intermetallic Ti₅Ni₂Zn₄ (Pbam) by r²SCAN → theoretical band gap 0.00 eV
strontium calcium uranium oxide (Sr₂CaUO₆) (P2₁/c) by r2SCAN shifted to the HSE06 gap → optical absorption edge at 1 μm⁻¹ (direct transitions only) 4.90 eV, theoretical excess of the optical onset over the energy gap 0.76 eV, optical absorption edge at 10 μm⁻¹ (direct transitions only) 5.19 eV, direct absorption coefficient at 589 nm 0.00 per μm, ideal PCE at 0.5 μm absorber thickness (direct transitions only) 0.0 %
intermetallic TaNbWMn (P4mm) by r²SCAN → Bader volume averaged over Ta sites 14.9 Å3, Bader volume averaged over Nb sites 14.3 Å3, Bader volume averaged over W sites 18.8 Å3, Bader volume averaged over Mn sites 14.5 Å3
intermetallic LaYPd₅Ga₂ (P4/mmm) by r²SCAN → unscreened plasma frequency 4.16 eV, √⟨v_F²⟩ 4.82 ×10⁵ m/s, λ × ρ_0 15.0 ×10⁻¹⁶ Ω m², min. plasma freq. 3.87 eV, highest plasma frequency ω_p in any direction 4.30 eV, resistivity scaling figure of merit ρλ for the best axis 13.5 ×10⁻¹⁶ Ω m²
rubidium ytterbium iodide (Rb₂YbI₄) (I4/mmm) by r2SCAN+rVV10 → average Rb Bader charge 0.86 e, average Yb Bader charge 1.46 e, average I Bader charge -0.80 e
barium lanthanum sulfide (Ba₅La₃S₈) (R3̄m) by r2SCAN+rVV10 → rigidity modulus 33.4 GPa, elastic modulus (E) 84.6 GPa, Poisson's ratio ν 0.27, density 4.83 g/cm3, hydrostatic bulk modulus 60.3 GPa, universal anisotropy index (5G_V/G_R + K_V/K_R − 6) 1.4
Hf3Fe2In (P4/mmm) by r²SCAN → unscreened plasma frequency 3.82 eV, √⟨v_F²⟩ 4.24 ×10⁵ m/s, λ × ρ_0 15.4 ×10⁻¹⁶ Ω m², min. plasma freq. 3.21 eV, highest plasma frequency ω_p in any direction 4.09 eV, resistivity scaling figure of merit ρλ for the best axis 13.3 ×10⁻¹⁶ Ω m²
La2PdCu3As4 (P-4m2) by r²SCAN → imaginary part of the interband dielectric function at 3 eV 13, imaginary part of the interband dielectric function at 5 eV 8.0
LaSiBO₅ (P3₁) by r2SCAN shifted to the HSE06 gap → optical absorption edge at 1 μm⁻¹ (direct transitions only) 7.25 eV, theoretical excess of the optical onset over the energy gap 0.07 eV, optical absorption edge at 10 μm⁻¹ (direct transitions only) 7.82 eV, direct absorption coefficient at 589 nm 0.00 per μm, ideal PCE at 0.5 μm absorber thickness (direct transitions only) 0.0 %
silver scandium plutonium sulfide (Ag₂Sc₂PuS₆) (C2/m) by HSE06 → theoretical band gap 1.50 eV
MnFe2GaN (C2/m) by r²SCAN → n(Ga 4p) per atom summed over filled states 2.7, DOS-weighted average of E − E_F over occupied Ga 4p states -3.69 eV, n(N 2p) per atom summed over filled states 4.3, DOS-weighted average of E − E_F over occupied N 2p states -6.98 eV
NaNbSeS (P6₃mc) by r²SCAN → electric field gradient (EFG) V_zz at sodium nuclei -0.84 ×10²¹ V/m², asymmetry parameter of the electric field gradient at Na 0.00, magnitude of C_Q(Na) 2.12 MHz, highest Na NQR frequency 1.06 MHz, electric field gradient (EFG) V_zz at niobium nuclei -3.71 ×10²¹ V/m², asymmetry parameter of the electric field gradient at Nb 0.00